Simulation summary

DFT-LDA run on GeSc₂Se₂Te₂ in Imm2, (0 1 0) surface plane, film 8.6 angstroms in thickness (remark: doubtful: it includes the strain energy of another functional's geometry) finished: γ_surf = 0.4 J/m2
DFT-LDA run on Nb₂W₂S₅Se₃ in Pm finished: calculated electronic band gap = 0.0 eV
GGA-PBEsol run on Ti2ZnSn in Pmmm, (110) surface, 4.7 Å film finished: γ_surf = 1.4 J/m2
GGA-PBE run on W₂SnMoS₈ in Pmm2 (remark: doubtful: it includes the strain energy of another functional's geometry) finished: ΔH_mix relative to WMoS₄ (P6̄m2) and WSnS₄ (P6̄m2) = 92.15 meV per atom
WC run on Na3PS4, (001) film, about 14 Å thick (on the ordered crystal's own axes), with O for the outermost S finished: CBM depth below vacuum = 2.4 eV
DFT-LDA run on zinc-blende FeN in F4̄3m, (1 1 0) surface plane, film 5.9 angstroms in thickness (remark: doubtful) finished: γ_surf = 1.9 J/m2
DFT-LDA run on Hf₃SnSe₃S₅ in Cm (remark: doubtful: it includes the strain energy of another functional's geometry) finished: ΔH_mix relative to Sn₄Se₃S₅ (Cm) and Hf₄Se₃S₅ (Cm) = 54.46 meV per atom
DFT-LDA run on rock-salt MgO finished: calculated electronic band gap = 4.4 eV; vs observed: band gap = 8.0 eV (NaCl type)
rev-vdW-DF2 run on PbZnS2 in P63mc, Ag substituting for Pb, 1 in 8 finished: lattice constant a = 3.883 Å, cell parameter along the c axis = 14.66 Å, ⟨dNN⟩ (dopant site, 3-fold coordination) = 2.414 Å, relative change in volume per atom = -0.663 %
DFT-LDA run on ordered Al₁.₅Ga₀.₅O₃ in R3, neutral Al vacancy (V(Al)) (site 1 of 3), calculated in a cell of 40 atoms finished: total spin magnetic moment of the cell = 3 μB, max. atomic spin moment ms = 0.431 μB
optB88-vdW run on TiGeSi in F222, (110) surface, 8.4 Å film finished: density of states N(E) averaged over approximately EF ± 0.2 eV = 0.573 states/eV per atom
GGA-PBEsol run on AgCuIn4 in I422, Ge substituting for In, 6.25% Ge finished: density of states N(E) averaged over approximately EF ± 0.4 eV = 0.359 states/eV per atom
r²SCAN run on SnSeTe, substitutional As on the Se site (As(Se)) in a sheet, 8.33% As doping (remark: doubtful) finished: workfunction = 5.0 eV
GGA-PBEsol run on BiSb in R3m, (112̄0) surface plane, film 13.3 angstroms in thickness finished: γ_surf = 0.4 J/m2
DFT-LDA run on GaSe, sheet finished: CBM depth below vacuum = 4.0 eV
GGA-PBE run on SrTiO3 in R3m finished: lattice constant a = 5.576 Å, cell parameter along the c axis = 6.857 Å, theoretical density = 4.951 g/cc, average nearest-neighbor distance ⟨dNN⟩ = 2.050 Å, average distance from Sr to its 12 nearest neighbors = 2.794 Å; vs observed: SrTiO3 (Pm-3m): density = 5.12 g/cm³ (293 K)
GGA-PBE run on W3GeSi5 in Fmm2 finished: density of states N(E) averaged over approximately EF ± 0.4 eV = 0.145 states/eV per atom
GFN1-xTB (tight binding) run on AlGa₃SbAs₃ in R3m finished: bulk modulus B = 58 GPa
r²SCAN run on Ge₂SiN₄ in I4̄2d finished: lattice constant a = 6.728 Å, cell parameter along the c axis = 6.609 Å
HSE06@PBE run on ordered Sn₀.₇₅Ge₀.₂₅O₂ in Pmmm finished: calculated largest energy gap near the Fermi level = 2.611 eV, calculated energy separation between the highest filled and lowest empty states = 2.611 eV
PBE+D3(BJ) run on anticotunnite Cs₂Se, neutral interstitial H (Hᵢ), calculated in a cell of 24 atoms finished: total spin magnetic moment of the cell = 1 μB, max. atomic spin moment ms = 0.139 μB
RPBE run on PdCuSn2 in Pnnm, (010) surface, 10.6 Å film finished: workfunction = 4.1 eV
SevenNet-l3i5 (machine-learned potential) run on BaMgBO₃F in P6̄ finished: V/N = 14 Å³ per atom
GGA-PBE run on ordered Sn₀.₅Si₀.₅O₂ in I4̄ finished: lattice constant a = 5.319 Å, cell parameter along the c axis = 7.829 Å, theoretical density = 3.161 g/cc, average nearest-neighbor distance ⟨dNN⟩ = 1.700 Å, separation of the closest pair of atoms = 1.650 Å